Computed values

compound	symmetry	case	theory	remark	result	observed
GeN2OTi	No. 8	point defect C_N (4-fold site), 8.33% C	r2SCAN	-	total spin moment ms of the cell 1 μB; maximum site-projected spin moment 0.345 μB	-
3R-NbSe2	R3m	-	r2SCAN	-	DOS near EF (about ±0.2 eV) 0.846 states/eV per atom; average Fermi velocity 2.616 10⁵ m/s	-
AsGa6P2Sb3	No. 6	neutral point defect Va_Ga (site 1 of 6), 24-atom cell, from the pure elements	PBE+D3(BJ)	doubtful: it includes the strain energy of another functional's geometry	energy of formation 1.45 eV	-
GaP	-	thin film exposing the (0001) face, about 13 Å thick	r2SCAN	-	theoretical E_gap 0.00 eV	-
NiAl2O4	Fd-3m	Cu substituting for Ni, 1 in 4	PBEsol	-	unit-cell parameter a 8.071 Å; average distance from the dopant site to its 4 nearest neighbors 1.968 Å; relative change in volume per atom 0.086 %	-
Mo2W(110) surface	No. 139	6.7 Å film	optB88-vdW	-	DOS near EF (about ±0.2 eV) 1.013 states/eV per atom	-
D023 Al3Hf(100) surface	No. 139	3.9 Å film	r2SCAN	-	WF 4.05 eV	-
AlAs6Ga5(010) surface	No. 8	18.3 Å film	PBE	-	valence band maximum below the vacuum level 4.98 eV	-
AlMg(10-10) surface	No. 166	5.3 Å film	MEAM (force field)	-	surface energy γ 0.75 J m-2	-
CSi(10-10) surface	No. 194	5.0 Å film	PBE	-	surface energy γ 2.58 J m-2	CSi (phase not stated): mean surface energy = 2.8 J/m² (ceramic)
Hf3Co2Ge3	Cmcm	(001) surface, 13.2 Å film	PBE	-	DOS near EF (about ±0.2 eV) 0.719 states/eV per atom	-
Sb2SeTe2	No. 160	2D sheet, 2 layers	PBE+D3(BJ)	-	reciprocal of the direction-averaged inverse hole effective mass 0.230 mₑ	-